{"compound": "Al2B5N7", "space_group": "R3m", "method": "PBEsol", "shear modulus (Hill average) [GPa]": 205.7, "Young's modulus (Hill average) [GPa]": 501.5, "elastic constant C11 [GPa]": 603.9, "elastic constant C12 [GPa]": 146.9}
{"compound": "ordered AlGaSe2Te0.5S0.5", "space_group": "P1", "method": "PET-OMat-S+D3(BJ) (machine-learned potential)", "transverse speed of sound in a polycrystal [km/s]": 2.136, "elastic Debye temperature [K]": 234.0}
{"compound": "Cs2RbI3", "space_group": "Immm", "system": "(100) surface, 10.6 Å film", "method": "HSE12s", "calculated band gap [eV]": 4.34}
{"compound": "Zn2BaSb2", "space_group": "P-3m1", "method": "rMS-RPBEl", "remark": "doubtful: it includes the strain energy of another functional's geometry", "formation energy [eV/atom]": -0.49}
{"compound": "ilmenite-type VCuO3", "space_group": "R-3", "system": "Ti substituting for Cu, 1 out of 8", "method": "HSE06", "net spin moment of the cell [μB]": 3, "largest spin moment on one atom [μB]": 0.824}
{"compound": "ordered W0.5Mo0.5SeTe", "space_group": "Cm", "system": "2D form, 3 layers thick", "method": "HSE06+D3", "calculated smallest direct gap [eV]": 1.492}
{"compound": "V5TaC4", "space_group": "C2/m", "method": "MACE-MPA-0 (machine-learned potential)", "remark": "without LO-TO splitting", "highest zone-center phonon [cm-1]": 723}
{"compound": "ordered Ta1.5Nb0.5CN(11-20)", "space_group": "P-6m2", "system": "t_film = 4.5 Å", "method": "PBEsol", "work function [eV]": 4.16}
{"compound": "ZnRu4Ti3", "space_group": "R-3m", "method": "PET-MAD-S 1.6 (machine-learned potential)", "volume [Å³/atom]": 14.2}
{"compound": "Ge6SSe3Te2", "space_group": "P3m1", "system": "I substituting for Te (site 2 of 2), 1 out of 6", "method": "PET-OMAD-S (machine-learned potential)", "substitution energy [eV]": 0.01}
{"compound": "CoMn2Ge", "space_group": "F-43m", "method": "PBEsol+DMFT", "largest lasting moment of a d shell in the paramagnet [μB]": 3.313, "largest instantaneous moment of a d shell [μB]": 3.518}
{"compound": "YCuF6", "space_group": "R-3", "system": "Cd substituting for Cu, 1 in 4", "method": "r2SCAN+rVV10", "net spin moment of the cell [μB]": 7, "largest spin moment on one atom [μB]": 1.270}
{"compound": "ordered PbSe0.5Te0.5(0 1 0)", "space_group": "Pmn21", "system": "t_film = 12.6 Å", "method": "HSEsol", "remark": "doubtful: the cell's symmetry or starting geometry may have kept it from a lower structure", "electron affinity [eV]": 3.74}
{"compound": "CrPdO4(1 1 0)", "space_group": "I41md", "system": "t_film = 6.7 Å", "method": "HSE06", "calculated band gap [eV]": 1.57}
{"compound": "La3LuO4Bi4S8", "space_group": "I4mm", "method": "r2SCAN+D3(BJ)", "hole mass (harmonic mean over directions) [m_e]": 0.228, "energy of mixing from LuOBiS2 and LaOBiS2 in the P4/nmm structure [meV/atom]": 4.834}
{"compound": "Zn4Au2Mg3", "space_group": "C2/m", "system": "Cd substituting for Zn (next to 2 Au, 6 Mg and 2 Zn), 1 out of 16", "method": "HSE12s", "density of states within about 0.4 eV of the Fermi level [states/eV per atom]": 0.226}
{"compound": "AlW2NbN4", "space_group": "Pm", "system": "neutral N vacancy (site 1 of 4), supercell size: 32 atoms, reference: pure elements", "method": "HSE06", "remark": "doubtful: it includes the strain energy of another functional's geometry", "formation energy [eV]": 2.00}
{"compound": "In4AuPdLa12", "space_group": "P-62m", "method": "MACE-MPA-0 (machine-learned potential)", "volume [Å³/atom]": 32.0}
{"compound": "AcOBr", "space_group": "P4/nmm", "system": "Se substituting for Br, 25% Se", "method": "optB86b-vdW", "net spin moment of the cell [μB]": 1, "largest spin moment on one atom [μB]": 0.400}
{"compound": "ReVMo2S8", "space_group": "Cm", "system": "N substituting for S (site 6 of 8), 1 out of 16", "method": "r2SCAN+rVV10", "density of states within about 0.4 eV of the Fermi level [states/eV per atom]": 0.286}
{"compound": "B3 beryllium selenide", "method": "revM11", "calculated band gap [eV]": 7.99, "measured": "band gap 4.0 eV"}
{"compound": "NiFr2F6", "space_group": "Fm-3m", "system": "neutral H at an interstitial site, 36-atom supercell", "method": "rMS-RPBEl", "net spin moment of the cell [μB]": 1.002, "largest spin moment on one atom [μB]": 0.379}
{"compound": "KMoPO5Cl", "space_group": "P4/nmm", "method": "r2SCAN+SOC", "magnetic moment [μB/atom]": 0.11}
{"compound": "AlLa2Si", "system": "(110)-oriented film, thickness t ≈ 10 Å (ordered-cell indices), Ce substitution at the outermost La sites", "method": "PBEsol", "work function [eV]": 2.90}
{"compound": "CdHgC4N4Se4", "space_group": "P1", "system": "I substituting for Se, 1 in 8", "method": "r2SCAN+rVV10", "net spin moment of the cell [μB]": 1, "largest spin moment on one atom [μB]": 0.278}
{"compound": "AuRhSr2C", "space_group": "P4/mmm", "method": "PBEsol+DMFT", "largest lasting moment of a d shell in the paramagnet [μB]": 0.045, "largest instantaneous moment of a d shell [μB]": 1.093, "mass enhancement of the quasiparticles": 1.018}
{"compound": "AgLa2F8", "space_group": "C2/m", "method": "SevenNet-l3i5 (machine-learned potential)", "shear modulus (Hill average) [GPa]": 16.88, "Young's modulus (Hill average) [GPa]": 43.30, "Poisson's ratio (Hill average)": 0.282, "longitudinal speed of sound in a polycrystal [km/s]": 3.454, "transverse speed of sound in a polycrystal [km/s]": 1.902, "elastic Debye temperature [K]": 243.6}
{"compound": "ordered In0.6Ga0.4P0.4As0.6", "space_group": "Cm", "system": "neutral In antisite on the Ga site (next to 3 As and 1 P), supercell size: 30 atoms, reference: pure elements", "method": "PBEsol", "formation energy [eV]": 0.31}
{"compound": "Co2VNbGe2", "space_group": "Pm", "system": "neutral vanadium antisite on the Nb site (site 4 of 4), 48-atom supercell", "method": "rVV10", "calculated widest gap near the Fermi level [eV]": 0.677, "calculated gap between filled and empty levels [eV]": 0.677}
{"compound": "Sc2Bi3SbTe9", "space_group": "P1", "method": "r2SCAN+D3(BJ)-ATM", "calculated widest gap near the Fermi level [eV]": 1.124, "calculated gap between filled and empty levels [eV]": 1.124}
{"compound": "Ca4MgTe5", "space_group": "R-3m", "method": "LDA", "remark": "doubtful: it includes the strain energy of another functional's geometry", "formation energy [eV/atom]": -1.51}
{"compound": "NaK3OBr2", "space_group": "I4mm", "method": "PBEsol", "electron effective mass [m_e]": 0.38}